{"formula": "monoclinic hafnia", "case": "Cu replacing Hf, off-site Cu, q = -2, total spin moment 1 μ_B", "xc": "HSE06", "distance r(Cu–O) to the nearest O (counting atoms neighbouring Cu or its initial position) [angstrom]": 1.90, "Cu–O stretching force constant for the nearest O among the neighbors of Cu and of its initial site [eV/Å²]": 7.6, "copper–oxygen separation (2nd closest O atom neighbouring Cu or its initial position) [angstrom]": 1.92, "Cu–O bond-stretching force constant k (2nd closest O among the neighbours of Cu and of its original site) [eV/Å²]": 6.3, "copper–oxygen separation (3rd closest O atom neighbouring Cu or its initial position) [angstrom]": 1.95, "longitudinal spring constant between copper and its 3rd nearest oxygen atom among the neighbors of its relaxed and initial positions [eV/Å²]": 5.1}
{"formula": "alpha-gallium(III) oxide", "case": "Cu replacing Ga, charge state 0, 2 unpaired spins", "xc": "HSE06", "distance between Cu and its 3 nearest O neighbours [angstrom]": 1.96, "longitudinal force constant Φ_L(Cu–O) for the 3 O atoms nearest to Cu [eV/Å²]": 5.1, "d(Cu–O) for the 4th–6th nearest O atoms [angstrom]": 2.03, "Cu–O stretching force constant for the 4th to 6th nearest O atoms [eV/Å²]": 3.2}